| Compound | Symmetry | System | Theory | m_Mn at the TS [Bohr magnetons] |
|---|---|---|---|---|
| Ti3SiC2 | P63/mmc, no. 194 | manganese diffusion via vacancies, on the Si sublattice, in a pair with one Si vacancy | RPBE on r2SCAN geometries | 2.83 |
| Nb4N3 | I4/mmm, no. 139 | manganese diffusion via vacancies, on the Nb sublattice, in a pair with one Nb vacancy | optB86b-vdW on r2SCAN geometries | 2.37 |